When the [0001] step on the (101̄0) surface of Ru in P6₃/mmc, No. 194 ((41̄3̄0) vicinal slab, no reconstruction, step height 1 layer, terrace width 9.4 Å, short first interlayer spacing on the terrace, second-lowest-energy step-edge termination (PBEsol), minimum coordination number 5 at Ru) is calculated with LDA on rescaled PBEsol geometries (remark: such dipoles came out smaller than the few measured ones), the step dipole moment per repeat unit (positive when it reduces the work function) is 0.394 D.
When interstitial Y in Al₃Y intermetallic in P6₃/mmc, No. 194 is calculated with PBEsol + dilute-defect thermodynamics (remark: not checked against measurements; a host atom left its site as it relaxed), the low-T effective defect formation energy, E_f^eff, for the on-stoichiometry crystal is 4.68 eV.
We ran LAK on r2SCAN geometries on an O atom (neighbours Zn at 1.84 Å (which has 3 O), Zn at 1.97 Å (4 O), Zn at 1.98 Å (5 O); 3.31 Å from the defect) at an O vacancy (charge +1; the missing O was bonded to 2 In and 2 Zn; nearest metals Zn at 2.0 Å, In at 2.1 Å, In at 2.3 Å, Zn at 2.4 Å and In at 3.2 Å) in amorphous indium gallium zinc oxide with an atomic ratio of In:Ga:Zn = 1:1:2 (remark: not checked against measurements; a learned potential made the glass; this form is never the stable one in HSE06) and found that its ¹⁷O a_iso is -29.8 MHz, its ¹⁷O hyperfine principal value (smallest in magnitude) is -19.8 MHz, its oxygen-17 principal hyperfine parameter A of intermediate magnitude is -20.2 MHz and its ¹⁷O hyperfine principal value (largest in magnitude) is -49.5 MHz.
We ran r2SCAN-D4//rev-vdW-DF2 on solid Ba(C13H25N2)2 (C13H25N2 has SMILES CC(=CC(C)=NC(C)(C)C)[N-]C(C)(C)C) (molecular crystal in the P21/c structure, primitive cell of 4 formula units) (remark: the same calculation in rev-vdW-DF2 missed its lab check on differences between like compounds) and found that its vibrationless sublimation energy Δ_subE at 0 K is 134.4 kJ/mol, its molar enthalpy of sublimation at T = 298 K, taken as the electronic sublimation energy minus 2RT is 129.5 kJ/mol and its D4 London dispersion contribution to the sublimation energy (no vibrations) is 99.7 kJ/mol.
We ran r2SCAN on an O atom (bonded to 1 Ga and 3 Zn; 2.94 Å from the defect) at an O vacancy holding one H (charge +1; as H on metal; the missing O was bonded to 2 Ga and 1 Zn; nearest metals Ga at 1.7 Å, Zn at 2.9 Å, Ga at 3.0 Å, Zn at 3.4 Å and Zn at 3.4 Å) in amorphous oxide of Ga and Zn in the atomic ratio 1:2 (remark: not checked against measurements; a learned potential made the glass; without the cell's charged background, about 0.2 eV higher per unit of positive charge; with the core hole its sign may differ) and found that its initial-state contribution to the O 1s binding energy shift from the average over O atoms in the defect-free film is 0.61 eV and its initial-state O 1s core-level shift (CLS) from the same atom's binding energy in the pristine structure is -0.30 eV.
When the 180° domain wall on (21-30) in wurtzite ZnSe (an IDB* with a kink every 2½ cells, whose step moves those kinks, at -3% biaxial strain across the polar axis) is calculated with HSE06 on r2SCAN+rVV10 geometries (remark: not checked against measurements), the domain-wall energy is 177.8 mJ/m² and the energy barrier for domain-wall motion by one step, per unit area is 95.2 mJ/m².
We ran r2SCAN+rVV10 on tetrakis(dimethylamido)hafnium adsorbed on a full inhibitor layer of butanethiol (bound by BuSH → C4H9* + S* + ½ H2; 2.7 per nm²), less one molecule per cell, on W(110) (clean surface) (surface cell area 1.48 nm²) (remark: the inhibitors move aside, over an unknown barrier) and found that its closest approach of the molecule's Hf to any inhibitor S atom is 2.81 angstrom, its shortest nitrogen–tungsten distance, from the molecule to the surface is 2.29 angstrom, its Hf height of the precursor above the pristine layer's top heavy atom is -0.8 angstrom and its q_Bader of the adsorbed molecule is -0.04 e.
When a Ga atom (with a share of the trapped electrons; neighbours O at 1.89, 1.90, 1.95 and 2.10 Å; nearest metal Ga at 2.38 Å; 1.45 Å from the defect) at an O vacancy holding one H (charge -1; as H on metal; the missing O was bonded to 2 Ga and 2 Zn; nearest metals Ga at 1.4 Å, Ga at 1.7 Å, Ga at 2.1 Å, Ga at 3.0 Å and Ga at 3.6 Å) in amorphous Ga-Zn oxide (Ga:Zn = 5:1) is calculated with r2SCAN ΔSCF (remark: not checked against measurements; a learned potential made the glass; metals trap two of the electrons, and in HSE06 such forms are almost never as stable as charge +1; without the cell's charged background, about 0.2 eV higher per unit of positive charge), the Ga 2p core-level shift (CLS) from the mean Ga binding energy in the pristine film is -0.84 eV.
When N occupying the oxygen site in a-InGaZnO₄ (on O site, pre-defect bond distances 1.91 Å to Ga and 2.14/2.26/2.33 Å to In, EC − EF = 0, w.r.t. ½N₂ and ½O₂) is calculated with HSE06 (remark: a learned potential made the glass; not checked against measurements, and a related check on crystals missed; a single hole may be bound too weakly; one site in one model), the E_f (q = 0) is 4.94 eV.
We ran rev-vdW-DF2//r2SCAN+rVV10 on the etch step (*O)3Si(OH) + HF(g) + H2O(g) → (*O)2SiF(OH) + *OH + H2O(g) (HF breaking the Si-O back bond, with H2O as the proton's relay) on SiO₂ (amorphous, free surface OH: 1.4 nm⁻²) (at the Si atom initially coordinated to four O atoms at 1.62, 1.63, 1.65 and 1.66 Å, breaking the 1.66 Å bond, 1.45 nm² supercell) (remark: r2SCAN+rVV10 missed its lab check on barriers; a lower adsorbed state, with the proton already passed, may exist; one patch of a glass that a learned potential made; one site of one small amorphous model; the surface is metastable, as it has a lower form) and found that its activation barrier relative to the adsorbed reactants is 0.54 eV.
We ran r2SCAN+rVV10 on a full inhibitor layer of aniline (bound by aniline + OH* → C6H6N* + H2O) on Cu₂O(100) with 5.6×10¹⁴ cm⁻² bridging OH (copper native oxide model) (supercell area 1.43 nm², surface density 4.2 molecules per nm²) and found that its slab HOMO energy vs. vacuum is -4.07 eV and its lowest unoccupied level of the slab relative to vacuum is -2.86 eV.
When the gas-phase reaction BiH3 → BiH2 + H is calculated with PBE0-D3(BJ), the Bi-L bond length in the reactant (L = leaving ligand, bound through H) is 1.785 angstrom, the Σ(Wiberg-Mayer bond orders) to the leaving ligand is 0.99, the compliance-based force constant of the bond that breaks is 199 N/m, the net charge on the dissociating ligand in the undissociated reactant from Bader analysis is -0.28 e and the De (frozen fragment geometries) is 261 kJ/mol.
When the B(OH) + F⁻ channel of DEA to gaseous BF(OH) is calculated with B2GP-PLYP-D3(BJ)//ωB97X-D3(BJ) (remark: not checked against measurements), the thermodynamic threshold (T = 0 K) is 1.78 eV.
When the reaction Hf(NMe2)4 → C8H23HfN4* + H* (by C-H scission; Hf(NMe2)4 = tetrakis(dimethylamido)hafnium) at a full inhibitor layer of ethanol (bound by EtOH → C2H5O* + ½ H2; 5.4 per nm²), less one molecule per cell, on Co(0001) (clean surface) (A = 1.47 nm², P = 10 Pa) is calculated with transition-state theory on r2SCAN+rVV10 (remark: not checked against measurements; assumes that the H is carried off; the reference layer relaxed to a lower form; with estimated vibrations), the log10 of the net turnover frequency in s⁻¹ at 150 °C, neglecting competing reactions is -13.5, the log10 of the net turnover frequency in s⁻¹ at 250 °C, neglecting competing reactions is -12.0 and the log10 of the net turnover frequency in s⁻¹ at 350 °C, neglecting competing reactions is -10.9.
When the gas-phase dissociation Mo(C4H6) → Mo + 1,3-C4H6 (ligand: butadiene) is calculated with r2SCAN-D4//ωB97X-D3(BJ) (remark: not checked against measurements; a ground state's spin is unsure), the dissociation energy at 0 K is 1.11 eV.
We ran harmonic transition-state theory on rev-vdW-DF2 on the reaction Al(N(CH3)2)2(Me-amd)* → Al(N(CH3)2)(Me-amd)* + N(CH3)2* on Al/Sc-terminated Al3Sc(111) (Me-amd: N,N'-dimethylacetamidinate) (remark: this method missed its lab check on barriers; the barrier may be too low, as DFT didn't follow the whole path) and found that its log10(kf/s⁻¹) at 200 °C is 9.2, its log10(kf/s⁻¹) at 300 °C is 9.9, its log10(kf/s⁻¹) at 400 °C is 10.3, its base-10 logarithm of the per-site reverse rate constant in s⁻¹ at 300 °C and unit coverages is 4.6 and its log10 of the reactive sticking coefficient at 300 °C is 0.0.